Computed values

near-surface outward diffusion of atomic F in the Si-terminated CoSi$_{2}$(111) slab (fluorine at 2.0 atoms per nm², moving from its lowest energy minimum at depths of 2.58 to 5.16 Å to its lowest at depths up to 2.58 Å) was studied in RPBE on rescaled rev-vdW-DF2 geometries (remark: not checked against measurements; the thin clean slab is slightly more stable with its upper planes slid), where its energy barrier for the entire pathway, neglecting zero-point vibrational energy equals 0.40 eV.

The reaction [C6H6N]* + MoOF4 → F* + [C6H6N]MoOF3* at a full inhibitor layer of aniline (bound by aniline → C6H6N* + ½ H2; 4.5 per nm²) on bare TiN(100) (1.78 nm² cell, gas at 10 Pa) was studied in transition-state theory on r²SCAN+rVV10 (remark: not checked against measurements; from a constrained structure, not a true saddle; in the adsorbed product the ligand only bridges to the surface; other bonds change too; the adsorbed precursor is ionized, so this holds only at about one per cell; the top may be a constrained point on the way into the layer; with estimated vibrations), where its log10 of the net rate per site in s⁻¹ at 250 °C, ignoring competing reactions equals -6.4, its log10 of the net rate per site in s⁻¹ at 400 °C, ignoring competing reactions equals -5.0 and its log10 of the net rate per site in s⁻¹ at 550 °C, ignoring competing reactions equals -4.0.

A Zn atom (neighbours O at 1.92, 1.94 and 2.09 Å; H at 1.66 Å; nearest metal Ga at 2.80 Å; 1.66 Å from the defect) at an O vacancy holding one H (charge 0; as H on metal; the missing O was bonded to 2 Ga and 1 Zn; nearest metals Ga at 1.7 Å, Ga at 1.8 Å, Zn at 2.0 Å, Ga at 3.5 Å and Zn at 3.6 Å) in non-crystalline In–Ga–Zn oxide with [In]:[Ga]:[Zn] = 1:3:2 was studied in DFT (r2SCAN) (remark: a learned potential made the glass; this form is never the stable one in HSE06), where its s-projected atomic spin population (PAW sphere) equals 0.003 electrons, its p-projected spin density integrated over the atomic PAW sphere equals 0.008 electrons and its on-site d spin population (PAW sphere) equals 0.016 electrons.

The reaction O-H* + Mo(NtBu)2(NMe2)2 → O-Mo(NtBu)(NHtBu)(NMe2)2* (Mo(NtBu)2(NMe2)2 = bis(tert-butylimido)bis(dimethylamido)molybdenum) on amorphous Al$_{2}$O$_{3}$ surface bearing 7.2 OH groups per nm² (2.22 nm² surface unit cell) was studied in optB88-vdW//r²SCAN+rVV10 (remark: not checked against measurements; one patch of a glass that a learned potential made; the product is barely a minimum; the slab has a lower form), where its ΔE$_{rxn}$ (separated reactants → adsorbed products) equals -1.76 eV.

gaseous PCl2(NMe2) was studied in PBE0-D3(BJ), where its min. d(P-Cl) (central atom–ligand) equals 2.067 Å, its d$_{max}$(P-Cl), center to ligand equals 2.101 Å, its d(P-N), centre to ligand equals 1.656 Å, its intrinsic atomic orbital partial charge on the central phosphorus equals 0.80 e and its atoms-in-molecules (AIM) charge of the central P atom equals 1.80 e.

The reaction H(surface) + HBr(g) → Br(surface) + H2(g) on Si0.5Ge0.5(100)-(2×1), with one H on each dimer atom, after replacing 3.3 H per nm² by Br (1.23 nm² cell) was studied in r²SCAN+rVV10 (remark: this method missed its lab check on metals; one random arrangement of the alloy), where its ΔE$_{r}$ averaged over coverage from 0 to this value equals -0.93 eV and its avg. reaction energy, initial coverage 1.6 nm⁻², final coverage as stated equals -0.92 eV.

Within harmonic transition-state theory on rev-vdW-DF2, *Ru(CH$_{2}$CHCH$_{2}$)$_{2}$ + *O → *Ru(CH$_{2}$CHCH$_{2}$)(CH$_{2}$CHCH) + *OH on Ru(0001) (remark: this method missed its lab check on barriers; a lower path, on which other bonds change too, may exist; the barrier may be far too high, as the path may not begin at the reactant's lowest pose) is found to have a log10 of the forward rate coefficient in s⁻¹ per surface site at 200 °C, for unit coverages of the reactants of -2.9, a log10 of the forward rate coefficient in s⁻¹ per surface site at 300 °C, for unit coverages of the reactants of 0.0, a log10 of the forward rate coefficient in s⁻¹ per surface site at 400 °C, for unit coverages of the reactants of 2.1 and a log10 of the backward rate constant in site⁻¹ s⁻¹ at 300 °C and unit coverages of 0.9.

the reaction in which HCl cleaves the Zr–N bond of Zr(OH)$_{3}$-NHZr(OH)$_{3}$, a model fragment of an oxidised zirconium nitride surface, in an aqueous medium (with 3 extra waters treated explicitly, 1 mol L⁻¹ preassembled etchant, metal first coordinates the incoming group) was studied in r²SCAN-D4/SMD//B3LYP-D4 (remark: this method missed its lab check; the change with temperature is unreliable; rough, as its top isn't a saddle; the metal has fewer neighbors than in many solids, so may react far more easily than its film; the metal may hold too few waters; ωB97M-V's barriers on metals are below measured ones; forms with a further bridge, which can be much lower, were left out), where its log10(k$_{Eyring}$/s⁻¹) per bond at 80 °C with 1 mol/L pre-associated etchant equals 3.8.

Within HSE06 ΔSCF on r²SCAN+rVV10 geometries, a C atom (bonded to H and 2 O) of gaseous formic acid (HCOOH) (isolated gas-phase molecule) is found to have a binding energy E$_{b}$ of the carbon 1s level with respect to the vacuum level on a scale anchored to one measured peak of 295.91 eV and a C 1s BE shift from C with 4 bonded H neighbors in CH$_{4}$ vapor of 5.07 eV.

thiophene adsorbed on amorphous SiO2 with 4.1 Si-CH3 per nm² (adsorbed without dissociation, 0.69/nm²) was studied in r²SCAN+rVV10 (remark: one small patch, and a learned potential made the glass), where its closest-contact distance between adsorbate C and surface H atoms not bonded to each other equals 2.67 Å.

the wet-etch step in which aqueous OH⁻ breaks the Si-H bond in silicon native oxide (modeled as the cluster Si(OSiH$_{3}$)(SiH$_{3}$)$_{2}$-H) (with 3 extra explicit water molecules and 1 M etchant, via an associative route) was studied in ωB97M-V/C-PCM//B3LYP-D4 (remark: this method missed its lab check; the change with temperature is unreliable; rough, as its top isn't a saddle), where its log₁₀(k$_{TST}$/s⁻¹) per bond (80 °C, [etchant] = 1 M) equals 5.1.

An interstitial Cu atom (Cu$_{i}$) in bixbyite indium oxide (No. 206) (charge state +1, free-carrier scattering neglected) was studied in HSE06 (partly with r²SCAN force constants) + T-matrix and Boltzmann transport (remark: the same calculation in r2SCAN missed its lab check on dopants that give free carriers; the defect's scattering is probably a little low; rough, as it's largely extrapolated to long waves), where its 300 K lattice thermal conductivity at a defect density of 1E21 cm-3 equals 3.74 W/(m·K).

Within DFT (r2SCAN), an O atom (bonded to 1 In and 3 Zn; 2.82 Å from the defect) at interstitial H (charge -1; as a hydroxyl; nearest metals Zn at 2.4 Å, Zn at 2.4 Å, Zn at 2.6 Å, Ga at 2.7 Å and Ga at 2.8 Å) in non-crystalline In–Ga–Zn oxide with [In]:[Ga]:[Zn] = 1:3:6 (remark: not checked against measurements; a learned potential made the glass; metals trap two of the electrons, and in HSE06 such forms are almost never as stable as charge +1; includes a lasting rearrangement of the glass; without the cell's charged background, about 0.2 eV higher per unit of positive charge; with the core hole its sign may differ) is found to have an initial-state O 1s binding energy relative to the average for oxygen in the defect-free film of 0.14 eV and a change in the atom's initial-state O 1s binding energy on introducing the defect of -0.33 eV.

A Ga atom (bonded to 4 O; 2.86 Å from the defect) at interstitial H (charge -1; as a hydroxyl; nearest metals Ga at 2.5 Å, Zn at 2.5 Å, Ga at 2.9 Å, Zn at 2.9 Å and Zn at 3.2 Å) in reduced-density amorphous InGaZnO$_{4}$ (ρ = 4.75 g cm⁻³) was studied in DFT (r2SCAN) (remark: not checked against measurements; a learned potential made the glass; metals trap two of the electrons, and in HSE06 such forms are almost never as stable as charge +1; includes a lasting rearrangement of the glass; without the cell's charged background, about 0.2 eV higher per unit of positive charge; with the core hole its sign may differ), where its initial-state Ga 1s binding energy relative to the average for gallium in the defect-free film equals -0.17 eV and its change in the atom's initial-state Ga 1s binding energy on introducing the defect equals -0.32 eV.

Within r²SCAN-D4//ωB97X-D3(BJ), the gas-phase DEA reaction MoOF$_{3}$ + e⁻ → MoOF$_{2}$ + F⁻ (remark: not checked against measurements) is found to have a thermochemical onset at 0 K of 1.56 eV.

Within DFT (r2SCAN), cleavage through a sheet of Si on Cu sites in the (111) plane of Cu (Fm-3m) (4.52 Si per nm² or 1 per 4 primitive cells of the plane, neutral cell, cut between atomic planes 2.06 Å apart, with Si on the relaxed surface after cleaving) is found to have a q$_{Bader}$(Si) of 0.00 e, a shortest Si-Cu interatomic distance of 2.526 Å and a z(Si) − z(topmost host atom) of -0.01 Å.